DFT results

According to r2SCAN, a (0 1 0)-oriented orthorhombic Ca$_{2}$HfS$_{4}$ surface [Cmmm] (terminated by S over 2 Ca and, on the other side, terminated by HfS$_{2}$ over S) has an average surface energy of 0.56 J m⁻², a filled surface-state level above E$_{v}$ of 0.54 eV and an azimuthally averaged mean surface stress (tensile > 0) of 0.7 N/m.
According to r2SCAN, a (1 1 0)-oriented A15 Ta$_{3}$Au surface [Pm$\bar{3}$n] (terminated by Au over Ta and, on the other side, terminated by Ta over Ta and Ta) has an average surface energy of 2.70 J m⁻² and an azimuthally averaged mean surface stress (tensile > 0) of 2.3 N/m.
According to r2SCAN, a (1 1 0)-oriented tetragonal Y$_{2}$Pd$_{2}$In surface [P4/mbm] (terminated by a half layer of Y over 2 In and, on the other side, terminated by a half layer of Y over Pd) has an average surface energy of 1.34 J m⁻² and an azimuthally averaged mean surface stress (tensile > 0) of 1.0 N/m.
At the r2SCAN level, a (0 1 1)-oriented orthorhombic Y$_{2}$IrPtSi$_{4}$ surface [Amm2] (terminated by Y over Si and Ir and, on the other side, terminated by Y over Si and Pt) shows an average surface energy of 1.52 J m⁻² and an azimuthally averaged mean surface stress (tensile > 0) of 2.1 N/m.
According to r2SCAN, a (10$\bar{1}$1)-oriented rhombohedral Sr$_{6}$Ga$_{5}$N surface [R$\bar{3}$c] (terminated by Ga over Ga, Sr, SrGa (out of Sr$_{2}$Ga) and Sr and, on the other side, terminated by Sr (out of Sr$_{2}$Ga) over Sr and N) has an average surface energy of 0.78 J m⁻² and an azimuthally averaged mean surface stress (tensile > 0) of 0.4 N/m.
At the r2SCAN level, a (0 0 1)-oriented tetragonal SrMgAu$_{2}$Ga surface [I$\bar{4}$m2] (terminated by a half layer of Au over Sr and, on the other side, terminated by a half layer of Au over MgGa) shows an average surface energy of 0.94 J m⁻² and an azimuthally averaged mean surface stress (tensile > 0) of 0.4 N/m.
At the r2SCAN level, a (11$\bar{2}$0)-oriented hexagonal Ba$_{3}$Nb$_{6}$Si$_{4}$O$_{26}$ surface [P$\bar{6}$2m] (terminated by O over 2 Nb and, on the other side, terminated by 2 O over 2 O and Nb$_{4}$O$_{6}$) shows an average surface energy of 1.44 J m⁻² and an azimuthally averaged mean surface stress (tensile > 0) of 0.4 N/m.
At the r2SCAN level, a (0 0 1)-oriented monoclinic BaFeTeO$_{6}$ surface [C2] (terminated by a half layer of Ba over O) shows an average surface energy of 0.88 J m⁻², a filled surface-state level above E$_{v}$ of 0.20 eV and an azimuthally averaged mean surface stress (tensile > 0) of -0.5 N/m.
At the r2SCAN level, a (0 0 1)-oriented monoclinic NaLa$_{2}$IrO$_{6}$ surface [P2$_{1}$/c] (terminated by 0.5 O (out of 2 O) over LaO, LaO, 2 O, NaIr, 2 O, LaO, LaO, 2 O and NaIr and, on the other side, terminated by 1.5 O (out of 2 O) over NaIr) shows an average surface energy of 1.25 J m⁻², an offset of the empty surface band minimum below the bulk CBM of 0.23 eV and an azimuthally averaged mean surface stress (tensile > 0) of -0.3 N/m.
According to r2SCAN, a (0 0 1)-oriented monoclinic Ba$_{3}$RuO$_{6}$ surface [C2/m] (terminated by a half layer of O over Ba) has an average surface energy of 0.67 J m⁻² and an azimuthally averaged mean surface stress (tensile > 0) of 0.8 N/m.
At the r2SCAN level, a (1 1 0)-oriented tetragonal CaMn$_{4}$Al$_{8}$ surface [I4/mmm] (terminated by 2 Al over 2 Al and 2 Mn and, on the other side, terminated by CaMn$_{2}$ over 2 Al, 2 Al and 2 Mn) shows an average surface energy of 1.49 J m⁻² and an azimuthally averaged mean surface stress (tensile > 0) of 0.6 N/m.
At the r²SCAN+rVV10 level, a (0 0 1)-oriented orthorhombic In$_{4}$As$_{3}$P surface [Pmm2] (terminated by In over 2 As and, on the other side, terminated by In over AsP) shows an average surface energy of 0.98 J m⁻² and an azimuthally averaged mean surface stress (tensile > 0) of 0.6 N/m.
At the r2SCAN level, a (1 1 0)-oriented orthorhombic TiRuSi surface [Ima2] (terminated by Ru over Si and, on the other side, terminated by Ti over Ru, Ti and RuSi) shows an average surface energy of 2.56 J m⁻² and an azimuthally averaged mean surface stress (tensile > 0) of 0.4 N/m.
At the r2SCAN level, the (110) surface of Ti3Rh2Pt [Cmmm] (ending in half a plane of Rh over Ti and Rh and, on the other side, ending in half a plane of Rh over Ti and Pt) shows an average surface energy of 2.34 J m⁻² and an azimuthally averaged mean surface stress (tensile > 0) of 3.5 N/m.
According to r2SCAN, the (10-11) surface of Y2Co17 [R-3m] (ending in Co over YCo2 and, on the other side, ending in YCo2 over 2 Co) has an average surface energy of 2.03 J m⁻² and an azimuthally averaged mean surface stress (tensile > 0) of 1.5 N/m.
At the r2SCAN level, a (0 1 $\bar{1}$)-oriented triclinic CuZr$_{5}$S$_{10}$ surface [P1] (terminated by 5 S over 5 Zr, 5 S and Cu and, on the other side, terminated by Cu over 5 S) shows an average surface energy of 0.13 J m⁻² and an azimuthally averaged mean surface stress (tensile > 0) of -0.1 N/m.
According to r2SCAN, a (0 0 1)-oriented monoclinic Ca$_{2}$Sn$_{3}$O$_{8}$ surface [C2/m] (terminated by O over O and 2 Sn and, on the other side, terminated by Ca over 2 O) has an average surface energy of 1.25 J m⁻², a filled surface-state level above E$_{v}$ of 0.70 eV, an offset of the empty surface band minimum below the bulk CBM of 0.30 eV and an azimuthally averaged mean surface stress (tensile > 0) of 0.8 N/m.
At the r²SCAN+rVV10 level, a (4 0 $\bar{1}$)-oriented monoclinic Zr$_{3}$Te$_{4}$ surface [C2/m] (terminated by Te over Zr, Te and Zr and, on the other side, terminated by Te over Te, Zr and Zr) shows an average surface energy of 0.83 J m⁻² and an azimuthally averaged mean surface stress (tensile > 0) of 0.6 N/m.
At the r2SCAN level, a (0 0 1)-oriented ZrAl3-type Pd$_{3}$In surface (terminated by 2 Pd over PdIn and, on the other side, terminated by PdIn over 2 Pd) shows an average surface energy of 1.64 J m⁻² and an azimuthally averaged mean surface stress (tensile > 0) of 2.2 N/m.
At the r2SCAN level, the (101) surface of Ca2Al3Si4 [Cmc21] (ending in half a plane of Ca over Si and, on the other side, ending in half a plane of Ca over Ca and Al2Si2) shows an average surface energy of 0.74 J m⁻² and an azimuthally averaged mean surface stress (tensile > 0) of 1.3 N/m.
According to r2SCAN, a (1 1 0)-oriented tetragonal Mg$_{8}$Ga surface [I4/mmm] (terminated by Mg$_{2}$Ga over 3 Mg and, on the other side, terminated by 3 Mg over 3 Mg) has an average surface energy of 0.77 J m⁻² and an azimuthally averaged mean surface stress (tensile > 0) of 0.9 N/m.
According to r2SCAN, a (0 1 0)-oriented monoclinic DyP$_{5}$ surface [P2$_{1}$/m] (terminated by DyP over P and, on the other side, terminated by P over P and P) has an average surface energy of 0.97 J m⁻², a filled surface-state level above E$_{v}$ of 0.18 eV and an azimuthally averaged mean surface stress (tensile > 0) of 1.1 N/m.
At the r2SCAN level, a (10$\bar{1}$1)-oriented Ti$_{2}$SnC MAX phase surface [P6$_{3}$/mmc] (terminated by Sn over Ti and C and, on the other side, terminated by Ti over C) shows an average surface energy of 1.76 J m⁻² and an azimuthally averaged mean surface stress (tensile > 0) of 2.3 N/m.
According to r2SCAN, a (0 0 1)-oriented tetragonal Zn$_{2}$GeSiAs$_{4}$ surface [I$\bar{4}$] (terminated by a half layer of ZnGe over 2 As) has an average surface energy of 1.02 J m⁻², an offset of the empty surface band minimum below the bulk CBM of 0.64 eV and an azimuthally averaged mean surface stress (tensile > 0) of 0.5 N/m.
At the r2SCAN level, a (0 0 1)-oriented tetragonal LaPt$_{2}$Si$_{2}$ surface [P4/nmm] (terminated by La over Pt and, on the other side, terminated by Si over 2 Pt) shows an average surface energy of 1.56 J m⁻² and an azimuthally averaged mean surface stress (tensile > 0) of 0.4 N/m.
According to r2SCAN, a (1 0 0)-oriented cubic Laves phase ZrFe$_{2}$ surface (terminated by Zr over 2 Fe and, on the other side, terminated by 2 Fe over Zr) has an average surface energy of 2.50 J m⁻² and an azimuthally averaged mean surface stress (tensile > 0) of 1.5 N/m.
According to r2SCAN, the (0001) surface plane of NdAu3Al7 [R-3c] (Au3Al termination above 3 Al and, on the other side, 3 Al termination above Nd) has an average surface energy of 1.60 J m⁻² and an azimuthally averaged mean surface stress (tensile > 0) of 0.4 N/m.
At the r2SCAN level, the (11-20) surface of Ni3S2 [R32] (ending in half a plane of Ni over 2 Ni and, on the other side, ending in half a plane of Ni over 2 S) shows an average surface energy of 1.19 J m⁻² and an azimuthally averaged mean surface stress (tensile > 0) of 0.1 N/m.
At the r2SCAN level, a (10$\bar{1}$2)-oriented hexagonal SmAuGe surface [P6$_{3}$mc] (terminated by Au over Ge and 2 Sm and, on the other side, terminated by Ge over Au and 2 Sm) shows an average surface energy of 1.10 J m⁻² and an azimuthally averaged mean surface stress (tensile > 0) of 0.9 N/m.
At the r²SCAN+rVV10 level, the (010) surface of C16H14CaN2O4 [C2/c] (ending in 2 O over 2 H and 2 H and, on the other side, ending in 2 H over 2 H and C2N2) shows an average surface energy of 0.24 J m⁻², a filled surface-state level above E$_{v}$ of 0.11 eV and an azimuthally averaged mean surface stress (tensile > 0) of 0.1 N/m.
At the r2SCAN level, a (0 0 1)-oriented tetragonal NbCuGa$_{2}$ surface [P4/mmm] (terminated by NbCu over 2 Ga and, on the other side, terminated by 2 Ga over NbCu) shows an average surface energy of 2.31 J m⁻² and an azimuthally averaged mean surface stress (tensile > 0) of 2.5 N/m.
At the r²SCAN+U level, the (100) surface of WSi2O6 [C2/c] (ending in 2 O over Si and, on the other side, ending in O over W) shows an average surface energy of 0.80 J m⁻², a filled surface-state level above E$_{v}$ of 0.27 eV, an offset of the empty surface band minimum below the bulk CBM of 0.12 eV and an azimuthally averaged mean surface stress (tensile > 0) of 2.9 N/m.